Task: estimate the G0W0@ωB97X-D3(BJ)//ωB97X-D3(BJ) result for gaseous WH2Cl4 (name: tetrachlorodihydridotungsten) (remark: not checked against measurements).
Answer: E_B of occupied level 1 (numbered from the HOMO, degenerate levels grouped) 10.5 eV, E_B of occupied level 2 (numbered from the HOMO, degenerate levels grouped) 11.4 eV, E_B of occupied level 3 (numbered from the HOMO, degenerate levels grouped) 11.8 eV, E_B of occupied level 4 (numbered from the HOMO, degenerate levels grouped) 12.8 eV, E_B of occupied level 5 (numbered from the HOMO, degenerate levels grouped) 13.2 eV and E_B of occupied level 6 (numbered from the HOMO, degenerate levels grouped) 13.5 eV

Q: What does G0W0@ωB97X-D3(BJ)//ωB97X-D3(BJ) give for gaseous AsCl2Br (name: bromodichloroarsine)?
A: The E_B of occupied level 1 (numbered from the HOMO, degenerate levels grouped) is 10.6 eV, the E_B of occupied level 2 (numbered from the HOMO, degenerate levels grouped) is 11.2 eV, the E_B of occupied level 3 (numbered from the HOMO, degenerate levels grouped) is 11.9 eV, the E_B of occupied level 4 (numbered from the HOMO, degenerate levels grouped) is 12.5 eV, the E_B of occupied level 5 (numbered from the HOMO, degenerate levels grouped) is 13.7 eV and the E_B of occupied level 6 (numbered from the HOMO, degenerate levels grouped) is 14.3 eV.

Q: What does G0W0@ωB97X-D3(BJ)//ωB97X-D3(BJ) give for gaseous LuBr (name: lutetium monobromide) (remark: not checked against measurements)?
A: The E_B of occupied level 1 (numbered from the HOMO, degenerate levels grouped) is 7.0 eV, the E_B of occupied level 2 (numbered from the HOMO, degenerate levels grouped) is 10.7 eV, the E_B of occupied level 3 (numbered from the HOMO, degenerate levels grouped) is 11.6 eV, the E_B of occupied level 4 (numbered from the HOMO, degenerate levels grouped) is 17.7 eV, the E_B of occupied level 5 (numbered from the HOMO, degenerate levels grouped) is 23.2 eV and the E_B of occupied level 6 (numbered from the HOMO, degenerate levels grouped) is 37.6 eV.

Q: What does G0W0@ωB97X-D3(BJ)//ωB97X-D3(BJ) give for gaseous ClCN (name: cyanogen chloride)?
A: The E_B of occupied level 1 (numbered from the HOMO, degenerate levels grouped) is 12.5 eV, the E_B of occupied level 2 (numbered from the HOMO, degenerate levels grouped) is 14.1 eV, the E_B of occupied level 3 (numbered from the HOMO, degenerate levels grouped) is 15.5 eV and the E_B of occupied level 4 (numbered from the HOMO, degenerate levels grouped) is 19.3 eV.

Task: estimate the G0W0@ωB97X-D3(BJ)//ωB97X-D3(BJ) result for gaseous CFCl3 (name: trichlorofluoromethane).
Answer: E_B of occupied level 1 (numbered from the HOMO, degenerate levels grouped) 11.9 eV, E_B of occupied level 2 (numbered from the HOMO, degenerate levels grouped) 12.3 eV, E_B of occupied level 3 (numbered from the HOMO, degenerate levels grouped) 13.1 eV, E_B of occupied level 4 (numbered from the HOMO, degenerate levels grouped) 13.5 eV, E_B of occupied level 5 (numbered from the HOMO, degenerate levels grouped) 15.2 eV and E_B of occupied level 6 (numbered from the HOMO, degenerate levels grouped) 18.4 eV

Q: What does G0W0@ωB97X-D3(BJ)//ωB97X-D3(BJ) give for gaseous HfBr2 (name: hafnium dibromide) (remark: not checked against measurements; spin-contaminated)?
A: The E_B of occupied level 1 (numbered from the HOMO, degenerate levels grouped) is 7.8 eV, the E_B of occupied level 2 (numbered from the HOMO, degenerate levels grouped) is 11.2 eV, the E_B of occupied level 3 (numbered from the HOMO, degenerate levels grouped) is 11.4 eV, the E_B of occupied level 4 (numbered from the HOMO, degenerate levels grouped) is 11.5 eV, the E_B of occupied level 5 (numbered from the HOMO, degenerate levels grouped) is 13.2 eV and the E_B of occupied level 6 (numbered from the HOMO, degenerate levels grouped) is 23.5 eV.

Q: What does G0W0@ωB97X-D3(BJ)//ωB97X-D3(BJ) give for gaseous MoCp2F (name: bis(cyclopentadienyl)fluoromolybdenum) (remark: not checked against measurements)?
A: The E_B of occupied level 1 (numbered from the HOMO, degenerate levels grouped) is 6.2 eV, the E_B of occupied level 2 (numbered from the HOMO, degenerate levels grouped) is 6.2 eV, the E_B of occupied level 3 (numbered from the HOMO, degenerate levels grouped) is 6.6 eV, the E_B of occupied level 4 (numbered from the HOMO, degenerate levels grouped) is 9.1 eV, the E_B of occupied level 5 (numbered from the HOMO, degenerate levels grouped) is 9.1 eV and the E_B of occupied level 6 (numbered from the HOMO, degenerate levels grouped) is 9.3 eV.

Task: estimate the G0W0@ωB97X-D3(BJ)//ωB97X-D3(BJ) result for gaseous Ta(OMe) (name: methoxotantalum) (remark: not checked against measurements).
Answer: E_B of occupied level 1 (numbered from the HOMO, degenerate levels grouped) 6.4 eV, E_B of occupied level 2 (numbered from the HOMO, degenerate levels grouped) 6.6 eV, E_B of occupied level 3 (numbered from the HOMO, degenerate levels grouped) 7.6 eV, E_B of occupied level 4 (numbered from the HOMO, degenerate levels grouped) 12.1 eV, E_B of occupied level 5 (numbered from the HOMO, degenerate levels grouped) 16.3 eV and E_B of occupied level 6 (numbered from the HOMO, degenerate levels grouped) 16.6 eV

Task: estimate the G0W0@ωB97X-D3(BJ)//ωB97X-D3(BJ) result for gaseous Fe(acac) (name: (acetylacetonato)iron) (remark: not checked against measurements; a ground state's spin is unsure).
Answer: E_B of occupied level 1 (numbered from the HOMO, degenerate levels grouped) 6.7 eV, E_B of occupied level 2 (numbered from the HOMO, degenerate levels grouped) 8.6 eV, E_B of occupied level 3 (numbered from the HOMO, degenerate levels grouped) 9.0 eV, E_B of occupied level 4 (numbered from the HOMO, degenerate levels grouped) 9.7 eV, E_B of occupied level 5 (numbered from the HOMO, degenerate levels grouped) 10.2 eV and E_B of occupied level 6 (numbered from the HOMO, degenerate levels grouped) 11.3 eV

Task: estimate the G0W0@ωB97X-D3(BJ)//ωB97X-D3(BJ) result for gaseous V(O)Me2 (name: dimethyloxovanadium) (remark: not checked against measurements).
Answer: E_B of occupied level 1 (numbered from the HOMO, degenerate levels grouped) 8.9 eV, E_B of occupied level 2 (numbered from the HOMO, degenerate levels grouped) 9.9 eV, E_B of occupied level 3 (numbered from the HOMO, degenerate levels grouped) 10.4 eV, E_B of occupied level 4 (numbered from the HOMO, degenerate levels grouped) 10.5 eV, E_B of occupied level 5 (numbered from the HOMO, degenerate levels grouped) 12.3 eV and E_B of occupied level 6 (numbered from the HOMO, degenerate levels grouped) 12.5 eV

Q: What does G0W0@ωB97X-D3(BJ)//ωB97X-D3(BJ) give for gaseous IrH2F2 (name: difluorodihydridoiridium) (remark: not checked against measurements)?
A: The E_B of occupied level 1 (numbered from the HOMO, degenerate levels grouped) is 9.9 eV, the E_B of occupied level 2 (numbered from the HOMO, degenerate levels grouped) is 10.3 eV, the E_B of occupied level 3 (numbered from the HOMO, degenerate levels grouped) is 10.8 eV, the E_B of occupied level 4 (numbered from the HOMO, degenerate levels grouped) is 11.4 eV, the E_B of occupied level 5 (numbered from the HOMO, degenerate levels grouped) is 11.9 eV and the E_B of occupied level 6 (numbered from the HOMO, degenerate levels grouped) is 13.6 eV.

Q: What does G0W0@ωB97X-D3(BJ)//ωB97X-D3(BJ) give for gaseous Se(SH) (name: (sulfanyl)selenium) (remark: not checked against measurements)?
A: The E_B of occupied level 1 (numbered from the HOMO, degenerate levels grouped) is 9.1 eV, the E_B of occupied level 2 (numbered from the HOMO, degenerate levels grouped) is 9.3 eV, the E_B of occupied level 3 (numbered from the HOMO, degenerate levels grouped) is 9.5 eV, the E_B of occupied level 4 (numbered from the HOMO, degenerate levels grouped) is 11.0 eV, the E_B of occupied level 5 (numbered from the HOMO, degenerate levels grouped) is 12.2 eV and the E_B of occupied level 6 (numbered from the HOMO, degenerate levels grouped) is 12.5 eV.

Task: estimate the G0W0@ωB97X-D3(BJ)//ωB97X-D3(BJ) result for gaseous Zn(CH2tBu)Cl (name: chloro(neopentyl)zinc).
Answer: E_B of occupied level 1 (numbered from the HOMO, degenerate levels grouped) 10.1 eV

Q: What does G0W0@ωB97X-D3(BJ)//ωB97X-D3(BJ) give for gaseous WCl5(NMe3) (name: pentachloro(trimethylamine)tungsten) (remark: not checked against measurements)?
A: The E_B of occupied level 1 (numbered from the HOMO, degenerate levels grouped) is 8.2 eV, the E_B of occupied level 2 (numbered from the HOMO, degenerate levels grouped) is 10.5 eV, the E_B of occupied level 3 (numbered from the HOMO, degenerate levels grouped) is 10.9 eV, the E_B of occupied level 4 (numbered from the HOMO, degenerate levels grouped) is 11.1 eV, the E_B of occupied level 5 (numbered from the HOMO, degenerate levels grouped) is 11.2 eV and the E_B of occupied level 6 (numbered from the HOMO, degenerate levels grouped) is 11.2 eV.

Q: What does G0W0@ωB97X-D3(BJ)//ωB97X-D3(BJ) give for gaseous ZnHEt (name: ethylhydridozinc)?
A: The E_B of occupied level 1 (numbered from the HOMO, degenerate levels grouped) is 9.5 eV.

Task: estimate the G0W0@ωB97X-D3(BJ)//ωB97X-D3(BJ) result for gaseous MoCpH (name: (cyclopentadienyl)hydridomolybdenum) (remark: not checked against measurements; a ground state's spin is unsure).
Answer: E_B of occupied level 1 (numbered from the HOMO, degenerate levels grouped) 6.4 eV, E_B of occupied level 2 (numbered from the HOMO, degenerate levels grouped) 7.2 eV, E_B of occupied level 3 (numbered from the HOMO, degenerate levels grouped) 7.3 eV, E_B of occupied level 4 (numbered from the HOMO, degenerate levels grouped) 7.5 eV, E_B of occupied level 5 (numbered from the HOMO, degenerate levels grouped) 9.3 eV and E_B of occupied level 6 (numbered from the HOMO, degenerate levels grouped) 9.6 eV